{"formula": "intermetallic Zr5Pd6Sn9", "sg": "Pnna", "xc": "DFT (r2SCAN)", "volume [Å^3/atom]": 22.0}